{"compound": "Ni2Pt3Ag2", "space_group": "I4/mmm", "method": "r2SCAN", "formation energy [eV/atom]": -0.08}
{"compound": "Ni3Sn-type Sc3In", "method": "r2SCAN", "formation energy [eV/atom]": -0.38}
{"compound": "BaHfSb2", "space_group": "R-3m", "method": "r2SCAN", "formation energy [eV/atom]": -0.92}
{"compound": "Sc2Pt11Bi4", "space_group": "Amm2", "method": "r2SCAN", "formation energy [eV/atom]": -0.63}
{"compound": "copper titanate", "space_group": "Imm2", "method": "r²SCAN+U", "formation energy [eV/atom]": -2.22}
{"compound": "BaLa26HfAs26", "space_group": "Pm-3m", "method": "r²SCAN+rVV10", "formation energy [eV/atom]": -1.39}
{"compound": "MoMn7Sb4", "space_group": "P4mm", "method": "r2SCAN", "formation energy [eV/atom]": -0.09}
{"compound": "CuAlI4", "space_group": "P-42c", "method": "r²SCAN+rVV10", "formation energy [eV/atom]": -0.58}
{"compound": "K3Mo4O12", "space_group": "C2/m", "method": "r²SCAN+U", "formation energy [eV/atom]": -2.11}
{"compound": "Rh2Ir2Si3As", "space_group": "Pc", "method": "r2SCAN", "formation energy [eV/atom]": -0.72}
{"compound": "ThP2", "space_group": "Pnma", "method": "r2SCAN", "formation energy [eV/atom]": -1.24}
{"compound": "CaPaF6", "space_group": "Fm-3m", "method": "r2SCAN", "formation energy [eV/atom]": -4.15}
{"compound": "BaW24Al4Ge2B24", "space_group": "P-42m", "method": "r2SCAN", "formation energy [eV/atom]": -0.36}
{"compound": "YAgHfTe4", "space_group": "P2/m", "method": "r²SCAN+rVV10", "formation energy [eV/atom]": -0.97}
{"compound": "Rb16K15InO8Cl16", "space_group": "Cm", "method": "r²SCAN+rVV10", "formation energy [eV/atom]": -1.79}
{"compound": "Ag15GaSn7TcSe8S16", "space_group": "P1", "method": "r²SCAN+rVV10", "formation energy [eV/atom]": -0.27}
{"compound": "Sc2ZrTi2C4", "space_group": "C2/m", "method": "r2SCAN", "formation energy [eV/atom]": -0.81}
{"compound": "Sm2CdPdO6", "space_group": "P21/c", "method": "r2SCAN", "formation energy [eV/atom]": -2.32}
{"compound": "ordered In0.5Al0.5P", "space_group": "P-4m2", "method": "r²SCAN+rVV10", "formation energy [eV/atom]": -0.53}
{"compound": "NaCr2Te4", "space_group": "R-3m", "method": "r²SCAN+rVV10", "formation energy [eV/atom]": -0.57}
{"compound": "Ag24PoS7Br8", "space_group": "P-1", "method": "r²SCANh", "formation energy [eV/atom]": -0.26}
{"compound": "LiAg3O4", "space_group": "P21/c", "method": "r2SCAN", "formation energy [eV/atom]": -0.51}
{"compound": "Nb2Re", "space_group": "I4/mmm", "method": "r2SCAN", "formation energy [eV/atom]": -0.29}
{"compound": "TaAu2", "space_group": "I4/mmm", "method": "r2SCAN", "formation energy [eV/atom]": 0.04}